Simulation summary

B3LYP-D4/C-PCM run on first transition state in the aqueous cleavage of the Si-F bond of Si(OSiH3)(OH)2-F (a cluster model of fluorinated SiO2) by acid hydrolysis with H3O⁺, 3 further explicit waters, etchant at 1 mol/L, associative path; at this point: Si-O forms finished: d(Si–F) for the bond to the leaving group = 1.643 angstrom, imaginary-mode frequency ν_i (magnitude) = 151 cm⁻¹, length of the partially formed Si-O bond = 2.285 angstrom, angle between the incoming and leaving groups at the reaction center = 178 deg
CCSD(T)//ωB97X-D3(BJ) run on the gas-phase ion-pair formation e⁻ + MoF2(OH) → MoF2⁺ + OH⁻ + e⁻ (remark: not checked against measurements) finished: thermodynamic threshold energy at 0 K = 11.51 eV
PBEsol ΔSCF on r2SCAN+rVV10 geometries run on (101) face of alpha-cristobalite (SiO₂) bearing 4.9 NH₂ groups per square nanometer, N atom (in C9H24HfN3; bonded to 2 C and Hf; one of 2 alike) of the adsorbed product of the step N-H* + Hf(NEtMe)4 → N-Hf(NEtMe)3* + HNEtMe, adsorbate coverage of 0.61 per nm² (remark: not checked against measurements; one of several forms of this termination; the surface is metastable, as it has a lower form; the product may have lower forms) finished: N 1s core-level shift relative to N bonded to 2 C and one Hf in gas-phase Hf(NEtMe)4 = -1.07 eV
HISS run on interstitial H in amorphous In-Ga-Zn-O with an In:Ga:Zn atomic ratio of 1:4:1, number of atoms: 174, sample index: 1, Fermi level: CBM, reference: ½H₂ (remark: a learned potential made the glass; not checked against measurements; includes a lasting rearrangement of the glass) finished: defect formation energy at the lowest-energy site (q = -1, OH beside two trapped electrons) = -0.23 eV
ωB97X-D3(BJ) run on gaseous TiF4(NCMe), name: (acetonitrile)tetrafluorotitanium finished: Hirshfeld charge on Ti = 0.71 e, Hirshfeld partial charge on each fluorine atom = -0.23 e, Hirshfeld charge on the acetonitrile ligand = 0.23 e
PBEsol run on antipolar orthorhombic (Pbca) ZrO2 with La on 12.5% of the cation sites and compensating vacancies on 3.12% of the O sites, with the dopants clustered on neighbouring sites, σ = 0, Zr₂₈La₄O₆₂ supercell (remark: not checked against measurements; the polar phase is strongly distorted) finished: energy relative to the polar o-phase (Pca2_1) = -11.1 meV per formula unit
r2SCAN+rVV10//rev-vdW-DF2 run on BBr₃(cr), P63/m phase, molecular solid, 2 formula units in each primitive cell (remark: the same calculation in rev-vdW-DF2 missed its lab check on differences between like compounds) finished: energy of sublimation in the static-lattice approximation = 50.3 kJ mol⁻¹, enthalpy change on sublimation at 298 K = 45.5 kJ mol⁻¹
r2SCAN with HSE06 band edges run on zinc-blende Ge₀.₅Si₀.₅ (No. 216), Ce substituting for Ge (remark: a charge may not be stable; not converged with the cell's size; unreliable, as a larger cell changes the relaxation energy greatly; not checked against measurements) finished: avg. phonon energy (e⁻ capture at q = 0) = 20 meV
LAK on r2SCAN geometries run on melt-quenched amorphous InGaZnO₄ (quench rate 270 K/ps), O atom (bonded to 1 In and 2 Ga at 1.82 to 2.30 Å), sample 8, generated by quenching, no defect introduced (remark: such values missed their lab check; a learned potential made the glass) finished: nuclear quadrupole coupling constant C_Q of ¹⁷O = 5.31 MHz
HSE06 run on near-interface V_O at the 4H-SiC(0001)/Al₂O₃ interface, 3.4 Å into the amorphous Al2O3 from interface 1, the Si face, (0001), of 4H-SiC against Al2O3, at a site bonded to 3 Al, Fermi level at the VBM of 4H-SiC, against O2 molecules (remark: one site in one model; includes a wider rearrangement of the stack; not converged with the cell's size; a lower structure may be missing; not checked against measurements) finished: ΔE_f, charge state +2 = 2.46 eV
RPBE//rev-vdW-DF2 run on Ta(CH₂)(CH₃)₂Cl₂ on Si-terminated TaSi₂(10-12) (remark: the same calculation in rev-vdW-DF2 missed its lab check) finished: ΔE_f [Ta(s), CH₄(g), HCl(g), H₂(g) reference] = 1.34 eV
harmonic transition-state theory on r2SCAN+rVV10//rev-vdW-DF2 run on the reaction MoOBr4* → MoOBr3* + Br* on Si-terminated Mo3Si(110) (remark: the same calculation in rev-vdW-DF2 missed its lab check on barriers) finished: log10 of the forward rate coefficient in s⁻¹ at 200 °C = 11.4, log10 of the forward rate coefficient in s⁻¹ at 300 °C = 11.6, log10 of the forward rate coefficient in s⁻¹ at 400 °C = 11.7, log10(k_rev/s⁻¹) at 300 °C, per site at unit coverages = 5.1, log10 of the reaction probability per incident gas molecule at 300 °C = 0.0
PBEsol (partly with r2SCAN force constants) + T-matrix and Boltzmann transport run on zinc-blende aluminum arsenide, Ru substituting for Al, defects of charge +1, ignoring scattering from mobile carriers (remark: the same calculation in r2SCAN missed its lab check on dopants that give free carriers; the defect's scattering is probably a little low) finished: n_defect for a 10% reduction in κ_L at 300 K = 8.1e+18 cm⁻³, n_defect for a 50% reduction in κ_L at 300 K = 1.1e+20 cm⁻³
RPBE//r2SCAN+rVV10 run on HfF₄(100) plus one HfF₄ unit, ligand transfer F* + SiCl4 → Cl* + SiFCl3, which hands Cl to the added Hf atom (originally bonded to 6 F), 1.52 nm² supercell (remark: not checked against measurements) finished: E_ads before reaction (negative = bound) = 0.74 eV, overall reaction energy, separated reactants to separated products = 0.07 eV, reaction energy from the separated reactants to the adsorbed products, before desorption = 0.31 eV, energy to desorb the gaseous product = -0.25 eV, E_rxn for the most stable form of the surface found, isolated reactants to isolated products = -0.13 eV
r2SCAN+rVV10 run on IF₅ on hydroxylated α-Al₂O₃(0001) with 15.3 bridging OH per nm², associative (non-dissociative) adsorption at 0.73 nm⁻² finished: adsorbate net charge from Bader analysis = -0.16 e, vacuum level shift ΔE_vac due to adsorption = 1.50 eV
ωB97M-V//ωB97X-D3(BJ) run on reactant-side complex (gas-phase oxidative addition, RhCl(CO)₂ + HI → RhHClI(CO)₂), in the singlet electronic state (remark: not checked against measurements) finished: H(298 K) − ΣH(free reactants, 298 K) = -76.0 kJ mol⁻¹
rev-vdW-DF2 run on SiIN(CH₃)₂* dissociation to N(CH₃)₂* + SiI* on NbSi₂(10-12)-Si finished: N-Si bond length in the transition state (breaking bond) = 2.72 angstrom, imaginary frequency of the transition state (magnitude, rigid slab) = 121 cm⁻¹, net Bader charge on the adsorbate in the activated complex = -0.90 e, zero-point energy correction to the forward activation energy = -0.05 eV
PBE0-D3(BJ)/SMD//B3LYP-D4 run on aqueous cleavage of the B-N bond of B(OH)2-NHBH2 (a cluster model of boron nitride) by HF with H3O⁺, 3 extra explicit H2O, [preassociated etchant] = 1 M, associative mechanism (remark: this method missed its lab check; the change with temperature is unreliable) finished: log10 of the pseudo-first-order Eyring rate constant per bond in s⁻¹ at 80 °C and 1 mol/L preassociated etchant = 2.1
r2SCAN+rVV10 run on initially bare β-Si3N4(10-10), after adsorbing 0.8 HF per nm², 1.32 nm² cell (remark: a rebuilt layer, which a real surface needn't reach) finished: mean net atomic charge (Bader) of added H with 1 N neighbours = 0.45 e, mean H-N bond length for added H bonded to 1 N = 1.017 angstrom
harmonic transition-state theory on RPBE//rev-vdW-DF2 run on reaction MoF₆* + SiH₃* → MoF₅* + SiH₃F* on the Si-terminated tetragonal MoSi₂(112) surface (remark: the saddle is only one stage's, and another may be higher; DFT didn't follow the whole path) finished: 200 °C forward rate constant per site at unit coverages, log10(k/s⁻¹) = -5.7, 300 °C forward rate constant per site at unit coverages, log10(k/s⁻¹) = -2.6, 400 °C forward rate constant per site at unit coverages, log10(k/s⁻¹) = -0.4, log10(k_rev/s⁻¹) at 300 °C, per site at unit coverages = 0.5
r2SCAN+rVV10 run on Ta_2 on clean Ge(100)-p(2×2) with buckled dimers, lowest-energy configuration found, surface reaction allowed (remark: may include a change of the surface itself; it reacts with the surface, and a lower structure may well be missing) finished: shortest Ta-Ta distance in the cluster = 2.87 angstrom, nearest-neighbour distance to surface Ge = 2.55 angstrom, net Bader charge of the cluster = 1.92 e, cluster net spin magnetic moment from Hirshfeld analysis = 0.0 Bohr magnetons, metal–support adhesion energy of the whole cluster, with the free cluster held in its adsorbed shape (positive if bound) = 11.56 eV
optB88-vdW//rev-vdW-DF2 run on the reaction H2* → 2 H* on Al-terminated RuAl(100) precovered with 14.9 F per nm², 1.07 nm² cell (remark: not checked against measurements; the surface itself rearranges) finished: reaction energy at infinite separation of the adsorbed species = -0.68 eV
ωB97M-V//ωB97X-D3(BJ) run on gas-phase dissociation GeH3(vinyl)⁺ → GeH2(vinyl)⁺ + H (remark: not checked against measurements) finished: D(0 K) = 1.02 eV
r²SCAN run on amorphous mixed oxide of indium, gallium and zinc in the atomic proportions 2:3:1, O atom (bonded to 3 Ga at 1.83 to 1.96 Å), sample 2, generated by quenching, no defect introduced (remark: such values missed their lab check; a learned potential made the glass) finished: nuclear quadrupole coupling constant C_Q of ¹⁷O = 5.23 MHz, quadrupole asymmetry parameter η = 0.30